[HSE06 hybrid DFT] GaN (gallium nitride), manganese–boron defect pair (Mn_{Ga}–B_{Ga}), charge 0, spin 2, about C1 symmetry, nucleus: Ga with 4 N at 1.94 to 1.96 Å, 3.24 Å from the atom with the most spin (remark: the isotropic part lacks core polarization): gallium-69 hyperfine parameter along the principal axis of weakest coupling = 12.9 MHz, gallium-69 hyperfine parameter along the principal axis of second-strongest coupling = 13.5 MHz, gallium-69 hyperfine parameter along the principal axis of strongest coupling = 16.6 MHz